Crystal  Space group  Theory  Remark  Magnetic moment per atom [μB per atom]
Cu4 O8 Pt3 Zn1  #12  r²SCAN+U  -  0.00
LaPd  Pm-3m  r2SCAN meta-GGA  -  0.00
O4 Pt1 Sn1  #65  r2SCAN meta-GGA  -  0.00
Nb2 O3  #15  r2SCAN meta-GGA  -  0.00
PtAl2V2Te7  P3m1  r²SCAN+D4  -  0.00
OsW2Te4  P1  r²SCAN+rVV10  -  0.00
Ga2 Sb4 Si1 Zn1  #31  HSE06+D3  -  0.00
Cd1 Te2  #166  r²SCAN+rVV10  -  0.00
Al2 Co4 O9  #165  r2SCAN meta-GGA  -  0.00
Cu1 Te1  #164  r²SCAN+D4  -  0.00
LuHfHO3  R3m  r2SCAN meta-GGA  -  0.00
O4 Te1 Zr1  #15  r2SCAN meta-GGA  -  0.00
Hf2Ta2C2AsP  P3m1  r2SCAN meta-GGA  -  0.00
Br1 In1 O3 Se1  #62  r2SCAN meta-GGA  -  0.00
double half-Heusler Ti<sub>2</sub>FeNiSb<sub>2</sub>  #122  HSEsol  -  0.00
Bi2 Pb12 Se15  #63  r²SCAN+rVV10  -  0.00
Sc6O5  C2/m  r2SCAN meta-GGA  -  0.00
KCuO2  Immm  r²SCAN+U  -  0.00
Sr2SiO4  Pnma  r2SCAN meta-GGA  -  0.00
MgZn2N2  C2/m  HSE06 hybrid DFT  -  0.00
Ag6 Al7 O12  #12  r2SCAN meta-GGA  -  0.00
Cd3 S1 Te2  #36  r2SCAN meta-GGA  -  0.00
K8 Mo7 O24 Ta1  #123  r2SCAN meta-GGA  -  0.00
Nd1 O12 Ta3 Y2  #15  r2SCAN meta-GGA  4f moments left out  0.00